First-principles data

compound & system & theory & remark & log10 of the ratio of the uptake rate on W(110) to that on SiO$_{2}$ at 150 °C & log10 of the ratio of the uptake rate on W(110) to that on SiO$_{2}$ at 250 °C \\
\hline
clean (110) surface of tungsten in comparison with amorphous SiO$_{2}$ bearing 4.1 OH per square nanometer & initial uptake of triethylaluminium after the inhibitor (dimethylamino)trimethylsilane (100 Pa; a full layer wherever it stays), precursor at 10 Pa & transition-state theory on optB88-vdW//r2SCAN+rVV10 (no better than guessing on published processes) & r2SCAN+rVV10 missed its lab check on sticking probabilities; first steps on ideal surfaces, not a film's selectivity; one patch of a glass that a learned potential made; the slab has a lower form; this approach missed its lab check on selectivity; uptake on SiO2 may be too high; uptake on W(110) is rough & 11.7 & 9.9 \\